Calculations on a Ga atom (neighbours O at 1.87, 1.89 and 1.89 Å; nearest metal Zn at 3.07 Å; 1.91 Å from the defect) with the most spin in its sphere at an O vacancy holding one H (charge 0; as H on metal; the missing O was bonded to 2 Ga and 1 Zn; nearest metals Ga at 1.9 Å, Ga at 1.9 Å, Zn at 2.0 Å, Ga at 3.6 Å and Ga at 3.6 Å) in amorphous ternary oxide containing gallium and zinc in a mole ratio of 1 to 1 with HSE06 on r2SCAN geometries (remark: a learned potential made the glass; it may ionize in a larger cell; this form is never the stable one in HSE06) yield a net s spin on the atom (in its PAW sphere) of 0.184 electrons, a net p spin on the atom (in its PAW sphere) of 0.111 electrons and a net d spin on the atom (in its PAW sphere) of 0.005 electrons.
Calculations on a Ga atom (neighbours O at 1.86, 1.86 and 1.88 Å; nearest metal Zn at 3.05 Å; 1.71 Å from the defect) with the most spin in its sphere at an O vacancy (charge +1; the missing O was bonded to 1 In, 1 Ga and 1 Zn; nearest metals Ga at 1.7 Å, Zn at 2.0 Å, In at 2.5 Å, Ga at 3.1 Å and In at 3.4 Å) in amorphous In-Ga-Zn oxide (In:Ga:Zn = 1:3:2) with r2SCAN meta-GGA (remark: a learned potential made the glass; this form is never the stable one in HSE06) yield a net s spin on the atom (in its PAW sphere) of 0.079 electrons, a net p spin on the atom (in its PAW sphere) of 0.089 electrons and a net d spin on the atom (in its PAW sphere) of 0.013 electrons.
With LAK on r2SCAN geometries, we obtain for a Ga atom (neighbours O at 1.82, 1.84 and 1.91 Å; H at 1.62 Å; nearest metal Zn at 3.03 Å; 1.62 Å from the defect) at an O vacancy holding one H (charge 0; as H on metal; the missing O was bonded to 3 Ga; nearest metals Ga at 1.7 Å, Ga at 2.2 Å, Ga at 2.3 Å, Zn at 3.2 Å and Ga at 3.5 Å) in amorphous ternary oxide containing gallium and zinc in a mole ratio of 5 to 1 (remark: a learned potential made the glass; this form is never the stable one in HSE06) a net s spin on the atom (in its PAW sphere) of 0.042 electrons, a net p spin on the atom (in its PAW sphere) of 0.045 electrons and a net d spin on the atom (in its PAW sphere) of 0.004 electrons.
Calculations on an O atom (neighbours Zn at 1.92 Å (which has 4 O), Zn at 1.94 Å (4 O), In at 2.20 Å (4 O), In at 2.30 Å (6 O); 2.79 Å from the defect) at an O vacancy (charge +1; the missing O was bonded to 1 In, 1 Ga and 2 Zn; nearest metals Ga at 1.9 Å, In at 2.0 Å, Zn at 2.0 Å, Zn at 2.8 Å and Zn at 2.9 Å) in amorphous In-Ga-Zn-O (In:Ga:Zn = 5:1:6) with HSE06 on r2SCAN geometries (remark: a learned potential made the glass; it may ionize in a larger cell; this form is never the stable one in HSE06) yield a net s spin on the atom (in its PAW sphere) of 0.005 electrons and a net p spin on the atom (in its PAW sphere) of 0.041 electrons.
Calculations on an O atom (neighbours Ga at 1.98 Å (which has 5 O), Zn at 1.99 Å (4 O), Zn at 2.03 Å (5 O), Zn at 2.04 Å (5 O); 2.45 Å from the defect) at interstitial H (charge 0; as H on metal; nearest metals Zn at 1.7 Å, Zn at 1.8 Å, Zn at 3.0 Å, Zn at 3.1 Å and Zn at 3.3 Å) in amorphous Ga-Zn oxide (Ga:Zn = 1:5) with r2SCAN meta-GGA (remark: a learned potential made the glass; this form is never the stable one in HSE06) yield a net s spin on the atom (in its PAW sphere) of 0.003 electrons and a net p spin on the atom (in its PAW sphere) of 0.096 electrons.
Calculations on an In atom (neighbours O at 2.08, 2.13, 2.16, 2.22 and 2.22 Å; nearest metal Zn at 3.22 Å; 2.46 Å from the defect) at an O vacancy (charge +1; the missing O was bonded to 2 In and 1 Ga; nearest metals Ga at 1.8 Å, In at 2.5 Å, In at 2.5 Å, Zn at 2.9 Å and Ga at 3.0 Å) in amorphous In-Ga-Zn-O (In:Ga:Zn = 2:3:1) with LAK on r2SCAN geometries (remark: a learned potential made the glass; it may ionize in a larger cell; this form is never the stable one in HSE06) yield a net s spin on the atom (in its PAW sphere) of 0.011 electrons, a net p spin on the atom (in its PAW sphere) of 0.004 electrons and a net d spin on the atom (in its PAW sphere) of 0.004 electrons.
Calculations on an In atom (neighbours O at 2.07, 2.08, 2.23, 2.25, 2.43 and 2.59 Å; nearest metal In at 3.29 Å; 5.42 Å from the defect) at an O vacancy (charge +1; the missing O was bonded to 3 In; nearest metals In at 1.8 Å, In at 2.3 Å, In at 3.4 Å, In at 3.6 Å and In at 3.7 Å) in amorphous In-Zn oxide (In:Zn = 2:1) with LAK on r2SCAN geometries (remark: a learned potential made the glass; it may ionize in a larger cell; this form is never the stable one in HSE06) yield a net s spin on the atom (in its PAW sphere) of 0.003 electrons, a net p spin on the atom (in its PAW sphere) of 0.003 electrons and a net d spin on the atom (in its PAW sphere) of 0.001 electrons.
With r2SCAN meta-GGA, we obtain for an H atom (neighbours Zn at 1.70 Å (which has 4 O); nearest O at 2.33 and 2.37 Å) with the most spin in its sphere at interstitial H (charge 0; as H on metal; nearest metals Zn at 1.7 Å, Ga at 2.4 Å, Zn at 2.5 Å, Ga at 2.8 Å and In at 3.0 Å) in melt-quenched amorphous InGaZnO4 (quench rate 270 K/ps) (remark: a learned potential made the glass; the structure isn't a minimum in HSE06; this form is never the stable one in HSE06) a net s spin on the atom (in its PAW sphere) of 0.235 electrons.
Calculations on an O atom (neighbours Ga at 1.78 Å (which has 3 O), Ga at 1.90 Å (5 O), In at 2.20 Å (5 O); 2.95 Å from the defect) at an O vacancy (charge +1; the missing O was bonded to 1 In and 2 Ga; nearest metals Ga at 1.5 Å, Ga at 1.8 Å, In at 2.2 Å, Ga at 3.4 Å and In at 3.4 Å) in amorphous In-Ga-Zn-O (In:Ga:Zn = 1:4:1) with r2SCAN meta-GGA (remark: a learned potential made the glass; this form is never the stable one in HSE06) yield a net s spin on the atom (in its PAW sphere) of 0.004 electrons and a net p spin on the atom (in its PAW sphere) of 0.074 electrons.
With r2SCAN meta-GGA, we obtain for an O atom (neighbours Ga at 1.85 Å (which has 4 O), Ga at 1.89 Å (3 O), Ga at 1.96 Å (6 O); 3.03 Å from the defect) at an O vacancy (charge +1; the missing O was bonded to 3 Ga; nearest metals Ga at 1.6 Å, Ga at 1.8 Å, Ga at 2.1 Å, Ga at 3.2 Å and Ga at 3.9 Å) in amorphous In-Ga oxide (In:Ga = 1:5) (remark: a learned potential made the glass; this form is never the stable one in HSE06) a net s spin on the atom (in its PAW sphere) of 0.005 electrons and a net p spin on the atom (in its PAW sphere) of 0.064 electrons.
With HSE06 on r2SCAN geometries, we obtain for an O atom (neighbours In at 2.12 Å (which has 5 O), In at 2.20 Å (5 O), In at 2.20 Å (6 O), In at 2.22 Å (6 O); 3.11 Å from the defect) at an O vacancy (charge +1; the missing O was bonded to 4 In; nearest metals In at 2.2 Å, In at 2.3 Å, In at 2.5 Å, In at 2.7 Å and Ga at 3.3 Å) in amorphous In-Ga-Zn-O (In:Ga:Zn = 4:1:1) (remark: a learned potential made the glass; it may ionize in a larger cell; this form is never the stable one in HSE06) a net s spin on the atom (in its PAW sphere) of 0.010 electrons and a net p spin on the atom (in its PAW sphere) of 0.052 electrons.
Calculations on an O atom (neighbours Ga at 1.88 Å (which has 5 O), Ga at 1.91 Å (4 O), Ga at 1.94 Å (5 O); 2.38 Å from the defect) at interstitial H (charge 0; as unbonded H; nearest metals Ga at 2.6 Å, Ga at 2.9 Å, Ga at 2.9 Å, Ga at 2.9 Å and Ga at 3.0 Å) in amorphous Ga2O3 with HSE06 on r2SCAN geometries (remark: a learned potential made the glass; the structure isn't a minimum in HSE06; this form is never the stable one in HSE06) yield a net s spin on the atom (in its PAW sphere) of 0.003 electrons and a net p spin on the atom (in its PAW sphere) of 0.039 electrons.